Calculated properties

According to PBEsol, ZnSiS3 (R-3) (remark: doubtful) has a harmonic average of the effective mass of holes over crystal directions of 0.607 m0.
According to TPSS, Pt4Si3Ge5 (P-43m) has a volume of 17.6 Å³ per atom.
At the PBEsol+D3(BJ) level, the sodium thallium sulfide NaTlS (P3m1) shows a C13 of 20.58 GPa, a C33 of 34.49 GPa, a C44 of 13.33 GPa, a Voigt-Reuss-Hill Poisson ratio ν_VRH of 0.314, an isotropic aggregate V_P of 2.667 km s⁻¹ and a polycrystalline transverse sound velocity of 1.390 km s⁻¹.
At the PET-MAD-S 1.6 (machine-learned potential) level, Be2SiCN4 (I212121) (remark: doubtful: the cell and its end members may not have kept one structure) shows a mixing enthalpy with respect to I-42d BeCN2 and I-42d BeSiN2 of 186.9 meV atom⁻¹.
According to PBEsol, TaAl2W6Ti3 intermetallic (Imm2) has a calculated band-gap energy of 0.00 eV.
When KCN (Fm-3m) is measured, the formation enthalpy is -113 kJ/mol, or -0.3904 eV/atom (298 K). According to HSE06, KCN (potassium cyanide) (Pmmn) has a formation enthalpy of -0.32 eV per atom.
According to r2SCAN+SOC, TaS (tantalum monosulfide) (I41md) has a D(E) averaged from about 0.2 eV below to about 0.2 eV above E_F of 0.466 states/eV per atom and a mean carrier speed at the Fermi energy of 5.209 10⁵ m/s.
According to r2SCAN+D3(BJ), HfZr3SeTe7 (Pm) has a unit-cell parameter a of 6.841 Å, a cell parameter along the b axis of 3.959 Å, a lattice parameter c of 13.41 Å, a ρ_calc of 6.513 g/cm^3, a mean nearest-neighbour (NN) spacing of 2.838 Å and a conventional unit-cell parameter β of 90.15 deg.
At the r2SCAN level, Ca5B3O9F (Cm) (+1.5% uniaxial strain along [010], other dimensions held) shows a mean nearest-neighbour (NN) spacing of 1.691 Å, a smallest first-neighbour distance of fluorine of 2.362 Å and a largest F–ligand distance in the first coordination shell of 2.473 Å.
At the PBEsol level, the lutetium gallium aluminum sulfide LuGaAl2S6 (R3m) (remark: doubtful) shows an average high-frequency dielectric constant of 6.154 and a static refractive index n(0) averaged over directions of 2.481.
At the HISS level, the cadmium zinc selenide CdZn2Se3 (P3m1) (at 1.5 GPa) shows a calculated smallest valence-to-conduction band gap at the same k-point of 2.343 eV.
At the PET-OMat-S (machine-learned potential) level, the tungsten hafnium niobium oxide WHfNbO6 (P312) shows a C44 of 95.96 GPa, a Voigt-Reuss-Hill Poisson ratio ν_VRH of 0.306, an isotropic aggregate V_P of 5.992 km s⁻¹, a polycrystalline transverse sound velocity of 3.166 km s⁻¹ and an elastic-constant Debye temperature T_D of 453.4 K.
According to BEEF-vdW, BaSbO3 (R-3) has a volume of 15.8 Å³ per atom.
According to optB88-vdW, Sr2CN2F2 (P-3m1) (-1% uniaxial strain along [1-100]) has a strain energy of 0.362 meV atom⁻¹ and a uniaxial stress (tension positive) of -0.686 GPa.
At the MACE-MPA-0 (machine-learned potential) level, BaY2S2Se2 (Cccm) (remark: without LO-TO splitting) shows an ω_max(Γ) of 316 cm-1.
At the PBEsol level, ZnLaLuSiO6 (R3) shows a conduction-band effective mass of 0.47 m0.